[DFT (r2SCAN)] (110) orthorhombic TiNbSi4 surface (space group F222), 8.3 Å film (remark: doubtful: it includes the strain energy of another functional's geometry): surface energy σ = 2.5 J/m2
[DFT (PBEsol)] monoclinic YZr5N6 (space group C2/m), V_Zr^0 (site 2 of 3), 36-atom cell, from the pure elements: defect formation energy = 3.6 eV
[vdW-DF-cx] (110) monoclinic AuAgCuIn3 surface (space group C2/m), 4.7 Å film: vacuum work function = 4.1 eV
[DFT (PBEsol)] orthorhombic HfTi2N (space group Cmmm): average volume per atom = 14 A^3/atom
[rigid-ion Morse (force field)] Sr3CaAl4O10 (space group P1): arithmetic mean of the Voigt and Reuss shear moduli = 43.14 GPa, Hill Young's modulus EH = 114.8 GPa, highest Gamma-point phonon wavenumber of the calculated cell = 815.4 cm⁻¹, ν_VRH = 0.331, longitudinal sound speed in the polycrystalline material = 6.316 km s⁻¹, isotropic aggregate VS = 3.175 km s⁻¹
[PBEsol+DMFT] hexagonal TiMnGaC (space group P63mc): highest long-lived on-site d-electron moment in the paramagnetic (PM) phase = 0.591 μ_B, maximum short-time (τ = 0) d-shell moment = 2.026 μ_B
[BEEF-vdW] trigonal Cd4AlZn7S12 (space group P3m1), far pair (remark: doubtful: it includes the strain energy of another functional's geometry): defect pairing energy (negative when pairing is favourable) = 0.005 eV
[TM] monoclinic Ba3SrLa2O6 (space group C2) (remark: doubtful: it includes the strain energy of another functional's geometry): E_mix (ref. Ba2LaO3 and Sr2LaO3, both Immm) = 5.710 meV/atom
[hybrid DFT (HSE06)] orthorhombic K2ZnO2 (space group Ibam), Li_i^0, 30-atom cell, from the pure elements (remark: doubtful: it includes the strain energy of another functional's geometry): defect formation energy = 1.8 eV
[DFT (r2SCAN)] Sc3VRu4 (space group P4/mmm), Zr substituting for Sc (14-fold site), 1 in 12: cell length a = 3.128 Å, c = 12.73 Å, average bond length at the dopant site (14 nearest neighbors) = 2.930 Å, change in average atomic volume = 0.506 %
[hybrid DFT (HSE06)] Hf2RuZn (space group P4/mmm): calculated electronic band gap = 0.0 eV
[r2SCAN+SOC] PdAu4Ag4 (space group I4/mmm), (110) surface, 12.2 Å film (remark: doubtful: it includes the strain energy of another functional's geometry): surface energy σ = 1.1 J/m2